| formula | space group | case | theory | result | lab value |
|---|---|---|---|---|---|
| LiZn2GaSe4 | I-42m, no. 121 | - | HISS | lowest q = 0 optical phonon frequency ν_opt (minus sign if imaginary) 79.55 1/cm | - |
| antiperovskite Sr3SnO | Pm-3m | +2.4% biaxial strain in the (001) plane, other dimensions held | DFT-LDA | lowest q = 0 optical phonon frequency ν_opt (minus sign if imaginary) 76.27 1/cm | - |
| wurtzite AlN | - | - | DFT (r2SCAN) | lowest q = 0 optical phonon frequency ν_opt (minus sign if imaginary) 249.5 1/cm; orientation-averaged phonon thermal conductivity at 300 K 332.8 W m⁻¹ K⁻¹; phonon thermal conductivity perpendicular to the c-axis at 300 K 344.8 W m⁻¹ K⁻¹; c-axis lattice thermal conductivity at 300 K 308.9 W m⁻¹ K⁻¹; average lattice thermal conductivity of the isotopically pure crystal at 300 K 333.2 W m⁻¹ K⁻¹ | thermal conductivity 285 W/(m K) (300 K), thermal conductivity 180 W/(m K) (wurtzite, ceramic), thermal conductivity 2.85 W/(cm K) (2H) |
| ZrSn2 | Cmcm, no. 63 | - | MACE-MPA-0 (machine-learned potential) | lowest q = 0 optical phonon frequency ν_opt (minus sign if imaginary) 73.69 1/cm | - |
| AgNi2AlO4 | I-42m, no. 121 | (110) in-plane biaxial strain of +2.4%, no out-of-plane cell relaxation | DFT (r2SCAN) | lowest q = 0 optical phonon frequency ν_opt (minus sign if imaginary) 68.75 1/cm | - |
| HfIr2 | Cmmm, no. 65 | - | hybrid DFT (HSE06) | lowest q = 0 optical phonon frequency ν_opt (minus sign if imaginary) 78.66 1/cm | - |
| Ba2HfSe4 | I4/mmm, no. 139 | (001) in-plane biaxial strain of +1.5%, no out-of-plane cell relaxation | DFT (r2SCAN) | lowest q = 0 optical phonon frequency ν_opt (minus sign if imaginary) 25.16 1/cm | - |
| Li2GeSe3 | Imm2, no. 44 | (001) in-plane biaxial strain of +2%, no out-of-plane cell relaxation | PET-MAD-S 1.6+D3(BJ) (machine-learned potential) | lowest q = 0 optical phonon frequency ν_opt (minus sign if imaginary) 54.75 1/cm | - |
| Bi3S3O2 | I4/mmm | - | PET-OMat-S+D3(BJ) (machine-learned potential) | lowest q = 0 optical phonon frequency ν_opt (minus sign if imaginary) 12.28 1/cm | - |
| Ga3BiSeTe5 | Cm, no. 8 | lattice parameters set to BiSb3SeTe5 values | rVV10 | lowest q = 0 optical phonon frequency ν_opt (minus sign if imaginary) 30.75 1/cm | - |
| Pb6CdSTe6 | R3m | -1.5% biaxial strain in the (0001) plane | DFT (r2SCAN) | lowest q = 0 optical phonon frequency ν_opt (minus sign if imaginary) 21.86 1/cm | - |
| Y2NiP | Amm2, no. 38 | - | DFT (PBEsol) | lowest q = 0 optical phonon frequency ν_opt (minus sign if imaginary) 127.2 1/cm; electron-phonon coupling constant λ 0.464; average distance an electron travels between collisions at 300 K 2.828 nm | - |
| Al2PAs | R3m | - | PET-MAD-S 1.6+D3(BJ) (machine-learned potential) | lowest q = 0 optical phonon frequency ν_opt (minus sign if imaginary) 89.91 1/cm | - |
| beta-GaS | - | +1.12% [1-100]/[11-20] shear strain | HSE06+D3 | lowest q = 0 optical phonon frequency ν_opt (minus sign if imaginary) 22.56 1/cm | - |
| Ti4Ru3In | P4/mmm, no. 123 | - | PET-OMat-S (machine-learned potential) | lowest q = 0 optical phonon frequency ν_opt (minus sign if imaginary) 106.9 1/cm | - |
| Ta2HfC2Si | I4mm | - | DFT (r2SCAN) | lowest q = 0 optical phonon frequency ν_opt (minus sign if imaginary) 85.74 1/cm | - |